Formula, Case, Theory, Remark, Result
the reaction MoOF4* → MoOF3* + F* on Mo(110) precovered with 14.3 Al per nm², 1.12 nm² cell, harmonic transition-state theory on rev-vdW-DF2, "this method missed its lab check on clean surfaces' barriers; may be too fast, as any rise to the separated fragments isn't counted", log10 of the reactive uptake coefficient per gas-surface collision at T = 300 °C 0.0
elementary step N2H4* → NH2NH* + H* on PF3-covered Ru(0001) with 2.9 preadsorbed PF3 per nm², 1.02 nm² cell, harmonic transition-state theory on r2SCAN+rVV10//rev-vdW-DF2, the same calculation in rev-vdW-DF2 missed its lab check on clean surfaces' barriers; any barrier to entering the layer is left out, "log10 of the reactive sticking coefficient at 300 °C, neglecting site blocking by the layer 0.0"
elementary step O2* → 2O* on Rh(211) with an O precoverage of 7.5 × 10¹⁴ atoms/cm², 1.07 nm² cell, harmonic transition-state theory on optB88-vdW//rev-vdW-DF2, "the same calculation in rev-vdW-DF2 missed its lab check on clean surfaces' barriers; the layer rearranges into a higher form than its reference, and a lower one may exist; any barrier to entering the layer is left out; no saddle, as the path falls straight to the products", "log10 of the reactive sticking coefficient at 300 °C, neglecting site blocking by the layer 0.0"
reaction Ir(MeCp)(cod)* → Ir(cyclo[C(CH2)CHCHCHCH])(cod)* + H* on Ir(111) precovered with 5.0 O per nm², "1.61 nm² cell, cod: 1,5-cyclooctadiene", harmonic transition-state theory on rev-vdW-DF2, "this method missed its lab check on clean surfaces' barriers; any barrier to entering the layer is left out; may be too fast, as any rise to the separated fragments isn't counted", "log10 of the reactive sticking coefficient at 300 °C, neglecting site blocking by the layer 0.0"